According to DD-PBE0 on HSE06 geometries, a Ta interstitial defect in GaAs (charge +2, spin 3/2, about Td symmetry, nucleus: Ga with 4 As at 2.45 to 2.46 Å, 8.39 Å from the atom with the most spin, mean of 24 alike) has a net spin on the atom (in its Voronoi cell) of 0.002 electrons.